At the r2SCAN level, hcp Cu (+3% biaxial strain parallel to (0001)) shows a lattice parameter a of 2.610 Å, a length of lattice vector c of 4.047 Å, a crystal density of 8.843 g/cm³, an average nearest-neighbor distance of 2.523 Å, a min. Cu–1NN distance of 2.523 Å and a d_max from Cu to its first coordination shell of 2.610 Å. As measured, unstrained Cu (Fm-3m) has a density of 8960 kg/m³ (at STP). According to r2SCAN, GaIn3P4 (space group Amm2, orthorhombic) (+2.25% biaxial strain parallel to (001)) has a lattice parameter a of 4.186 Å, a lattice parameter b of 8.378 Å, a length of lattice vector c of 11.32 Å, a crystal density of 4.500 g/cm³, an average nearest-neighbor distance of 2.479 Å and a min. P–1NN distance of 2.414 Å. At the MEAM (force field) level, Pt5Ni7 (space group P2) shows a Hill shear modulus of 74.58 GPa, an E_VRH of 201.4 GPa, a polycrystalline Poisson's ratio ν (Hill average) of 0.350, a polycrystalline longitudinal sound velocity of 4.637 km s⁻¹, an isotropic aggregate VS of 2.226 km s⁻¹ and a Debye temperature from elastic constants of 319.0 K. At the HSE06 level, AgRuF6 (space group R-3, rhombohedral) (under uniaxial strain of -2.4% in the [0001] direction) shows a lattice parameter a of 5.676 Å, a length of lattice vector c of 14.85 Å, a crystal density of 3.885 g/cm³, an average nearest-neighbor distance of 1.937 Å, a min. F–1NN distance of 1.863 Å and a d_max from F to its first coordination shell of 1.863 Å. At the LDA level, InB2N3 (space group P63/m, hexagonal) (2 GPa) shows a hole effective mass mh* harmonically averaged over directions of 1.562 m0. According to PBEsol, In6AgNi2Pd (space group Pm, monoclinic) has a mean atomic volume of 19.0 Å³/atom. According to PBEsol, PtCoTi2Si2 (space group R3m, rhombohedral) has a mean atomic volume of 15.6 Å³/atom. According to SevenNet-l3i5 (machine-learned potential), Sn3PdRh2La2 (space group Amm2, orthorhombic) (+1% biaxial strain parallel to (001)) has an energy relative to the unstrained structure of 0.707 meV atom⁻¹ and an average in-plane stress (tensile positive) of 0.467 GPa. According to r2SCAN, Mo5Mn (space group Cmmm, orthorhombic) (remark: not the ground state) has a mean atomic volume of 15.3 Å³/atom. According to PBEsol, KAu2P (space group I-42d) (+1.5% biaxial strain in the (001) plane) has a conduction-band effective mass of 0.13 m0. At the r2SCAN level, NiCoFe2Mn (space group P4mm, tetragonal) (remark: doubtful: it includes the strain energy of another functional's geometry) shows an enthalpy of formation of 0.12 eV atom⁻¹. At the OFR2 level, Sb2AuTe4 (space group P3m1, trigonal) shows an electronic DOS in a window of about ±0.2 eV centered on the Fermi energy of 0.498 states/eV per atom.